First-principles data

Crystal & Space group & System & Theory & Remark & Result & measured \\
\hline
(11-20) CuGaPCl surface & R3m & 3.9 Å film & RPBE & - & E_vac − E_CBM 3.27 eV & - \\
rock-salt AlAs & - & - & DFT (PBE) & - & B0 81 GPa & AlAs (zincblende, F-43m): bulk modulus = 77 GPa \\
(110) Ta2NbIr surface & Fm-3m & 6.8 Å film & r2SCAN meta-GGA & - & specific surface energy 2.76 J/m² & - \\
(010) CoPtSi2 surface & Pmc2_1 & 11.8 Å film & DFT-LDA & - & average DOS within approximately ±0.2 eV of the Fermi level 0.322 states/eV per atom & - \\
(11-20) Ba2N surface & R-3m & 9.8 Å film & r2SCAN meta-GGA & - & average DOS within approximately ±0.2 eV of the Fermi level 0.420 states/eV per atom & - \\
S-phase MgCuAl2 & - & neutral Al vacancy defect (VAl), 32-atom cell, from the pure elements & PET-OMAD-S (machine-learned potential) & - & defect formation enthalpy ΔHf 1.43 eV & - \\
Hf6Al2CN & C2/m & - & revPBE & - & average DOS within approximately ±0.4 eV of the Fermi level 0.526 states/eV per atom & - \\
chalcopyrite ZnSiP2 & I-42d & neutral P-on-Zn antisite, 32-atom cell, from the pure elements & SevenNet-l3i5 (machine-learned potential) & - & defect formation enthalpy ΔHf 2.41 eV & - \\
Fe2SeS & - & 2D sheet & DFT-LDA & - & work function φ 4.77 eV & - \\
Ag2AlF5 & P4/mmm & - & DFT (PBE) & doubtful: the cell is unstable against strain in DFT & arithmetic mean of the Voigt and Reuss shear moduli 11.71 GPa; VRH Young's modulus 32.36 GPa; c11 76.32 GPa; c12 9.26 GPa; c13 31.44 GPa; c33 146.2 GPa & - \\
SnSiGe8C2 & Cm & - & PBE+D3(BJ) & doubtful: it includes the strain energy of another functional's geometry & enthalpy of mixing ΔH_mix from the Cm end members SnGe4C and SiGe4C -58.31 meV/atom & - \\
TiTaC2 & R-3m & Mn replacing Ti (MnTi), 1 in 7 & DFT (PBEsol) & - & unit-cell edge length a 3.090 Å; lattice constant c 15.04 Å; mean distance between the dopant and its 6 nearest neighbours 2.135 Å; volume change per atom -0.958 % & - \\